Simulation summary

| Compound | Space group | Method | Result |
|---|---|---|---|
| ScMgGa | P63/mmc | r2SCAN | magnitude of the Mg quadrupole coupling constant 8.48 MHz; highest pure quadrupole resonance frequency of magnesium 2.54 MHz; principal component of the electric field gradient at the gallium site 4.04 ×10²¹ V/m²; EFG asymmetry (Ga) 0.00; magnitude of the Ga quadrupole coupling constant 16.7 MHz; highest pure quadrupole resonance frequency of gallium 8.35 MHz |
| Zn3Sb2(NH3)12S8·2NH3 | P-1 | r2SCAN+rVV10 | K$_{0}$ 15 GPa |